Computed values

compound & case & method & remark & result \\
\hline
slab of Si(111) whose top-layer atoms are each capped with one H & etch step (*Si)3Si(OH) + HF(g) → (*Si)2SiF(OH) + *SiH (HF breaking the Si-Si back bond), simulation cell of 1.15 nm² & transition-state theory on RPBE//r2SCAN+rVV10 & r2SCAN+rVV10 missed its lab check on barriers & log10 of the rate of crossing the barrier in s⁻¹ (from the gas at 1 Torr, per free site, 25 °C) -26.4; log10 of the rate of crossing the barrier in s⁻¹ (from the gas at 1 Torr, per free site, 250 °C) -13.9; log10 of the rate of crossing the barrier in s⁻¹ (from the gas at 1 Torr, per free site, 600 °C) -7.2; log10 of the rate constant of crossing the barrier in s⁻¹ (from the adsorbed state, 25 °C) -20.3; log10 of the rate constant of crossing the barrier in s⁻¹ (from the adsorbed state, 250 °C) -6.6 \\
hydroxylated (101) surface of α-cristobalite SiO2, 4.9 OH nm⁻², all single silanols & reaction O-MoOCl3* + H2O → O-MoCl3(OH)2* (addition across a double bond; following O-H* + MoOCl4 → O-MoOCl3* + HCl; the grafted Mo is bonded to one O of the surface), A = 1.63 nm² per surface cell & transition-state theory on RPBE//r2SCAN+rVV10 & not checked against measurements; a higher saddle may lie on the way & log10 of the rate of crossing the barrier in s⁻¹ (from the gas at 1 Torr, per free site, 100 °C) -13.6; log10 of the rate of crossing the barrier in s⁻¹ (from the gas at 1 Torr, per free site, 200 °C) -10.4; log10 of the rate of crossing the barrier in s⁻¹ (from the gas at 1 Torr, per free site, 300 °C) -8.3; log10 of the rate of crossing the barrier in s⁻¹ (from the gas at 1 Torr, per free site, 400 °C) -6.8; log10 of the rate constant of crossing the barrier in s⁻¹ (from the adsorbed state, 100 °C) -8.0; log10 of the rate constant of crossing the barrier in s⁻¹ (from the adsorbed state, 200 °C) -3.7 \\